{"compound": "Bi at the Cu(111)/Ru(0001) coincidence interface", "system": "one impurity atom per 0.72 nm², near-coincidence match of 13:12 surface cells, in-plane rotation 16.1°, misfit accommodated by straining the ruthenium -2.7% and -2.7%", "method": "r2SCAN", "remark": "this method missed its lab check; an idealized interface, with no sites tried inside the Ru; the conductor would break within itself first", "Rice-Wang change in work of separation per solute atom, solute on the Cu fracture surface (negative if embrittling) [eV]": -2.39, "change in the Griffith work of interfacial separation due to the solute (solute on the Cu fracture surface) [J m-2]": -0.53}